Simulation summary

Calculations on anti-CdCl2-type Cs2O (R-3m) (-3.6% biaxial strain in the (0001) plane) with GGA-PBEsol yield an electron band mass of 0.35 mₑ.
With GGA-PBE, we obtain for CdZnSn2O6 (R3) (remark: doubtful) a directional harmonic mean hole mass ⟨1/m_h*⟩⁻¹ of 2.895 mₑ.
Calculations on Ga5Al3Se8 (P3m1) with HSE06@PBE yield a calculated E_g of 1.65 eV.
With PBEsol+D3(BJ), we obtain for Hg3K2Te4 (No. 215) (at 1 GPa) a V/N of 34.4 Å³ per atom.
With r2SCAN meta-GGA, we obtain for ordered CdS0.5Se0.5 (No. 160) an electron band mass of 0.12 mₑ.
Calculations on ordered In0.5GaAl0.5O3 (No. 146) with r2SCAN meta-GGA yield an electron band mass of 0.28 mₑ.
With DFT-LDA, we obtain for orthorhombic FeS2 (+2% biaxial strain in the (001) plane) (remark: doubtful) an average high-frequency dielectric constant of 21.94 and a long-wavelength refractive index n_∞ averaged over polarisation directions of 4.684. In the lab, unstrained FeS2 (Pa-3) shows an electronic permittivity of 21.32 (infrared reflectivity oscillator fit) and a refractive index of 3.07.
Calculations on ordered Ga0.5Al0.5As (No. 156) (+2% biaxial strain in the (0001) plane) with SevenNet-0+D3(BJ) (machine-learned potential) yield a strain-induced change in total energy of 7.388 meV atom⁻¹ and an average in-plane stress (tensile positive) of 2.521 GPa.
Calculations on Al2CoTa (No. 123) with GGA-PBEsol yield a V/N of 14.1 Å³ per atom.
With GGA-PBEsol, we obtain for CLi4O6Zr (No. 5) an electron band mass of 1.49 mₑ.
With GGA-PBE, we obtain for VFeCoGe (F-43m) (-2.25% uniaxial strain along [111], other dimensions held) an average nearest-neighbour interatomic distance of 2.429 Å, a minimum first-shell coordination distance d_min of Ge of 2.436 Å and a maximum first-shell bond length around germanium of 2.489 Å.
Calculations on Hf3ZrS5Se3 (Pm) (+1.5% uniaxial strain along [100]) with PBE+D3(BJ) yield a maximum first-shell bond length around zirconium of 2.699 Å and a mean ε_trans of -0.265 %.